According to r²SCAN+U fit to orders, MnCrO4 (space group Cmmm) has a Weiss constant from a fit to ordered spin states of 148 K.

According to r2SCAN meta-GGA, LuOs2In (space group Fm-3m) has a formation energy from the elements of 0.17 eV per atom.

According to r2SCAN meta-GGA, Ti2Os4GaAs (space group P4/mmm) has a formation energy from the elements of -0.38 eV per atom.

At the r²SCAN+D4 level, AcBr3 (space group R-3) shows a formation energy from the elements of -2.21 eV per atom.

According to r²SCANh, Na5LiO2S (space group P4/mmm) has a theoretical band gap Eg of 2.60 eV.

At the r2SCAN meta-GGA level, Mg2BN2Cl (space group Imm2) shows a bulk modulus B0 of 82 GPa.

At the HSE06 hybrid DFT level, Mg3Be2Te5 (space group Cmc21) shows a theoretical smallest valence-to-conduction band separation at the same k-point of 3.54 eV.

At the DD-RSH-CAM with spin-orbit coupling level, CaPbCl4 (space group I41/amd) shows a theoretical band gap Eg of 5.40 eV.

According to DFT (PBE), Cs2TiBi2 (space group Ibam) has a volume per atom of 48.2 Å3/atom.

At the r2SCAN meta-GGA level, MnHf3N3 (space group P4/mmm) shows a net spin moment of 0.27 μ_B/atom.

At the r2SCAN meta-GGA level, FeO2 (space group P-31m) shows a ρ of 5.30 g cm⁻³, an E_hull (compound itself excluded from the hull) of 40 meV/atom, a cohesive energy of 4.82 eV per atom and an electronic density of states at the Fermi level N(EF) of 0.41 per eV per atom.

At the r²SCAN+rVV10 level, CsPbCo2O6 (space group P312) shows a volume per atom of 16.4 Å3/atom.

According to r²SCAN+rVV10, 1T-Lu2CCl2 (space group P-3m1) has a shear elastic modulus of 29 GPa and a Young's modulus E of 71 GPa.

According to optB86b-vdW, ordered In0.5Al0.5I2 (space group I41/a) has a ρ of 4.45 g cm⁻³ and an E_hull (compound itself excluded from the hull) of 34 meV/atom.

At the HSE06 hybrid DFT level, Hg2CdO2 (space group C2/m) shows a theoretical smallest valence-to-conduction band separation at the same k-point of 1.75 eV.

According to DFT (PBE), Zr2Be (space group I4/mmm) has a volume per atom of 18.5 Å3/atom.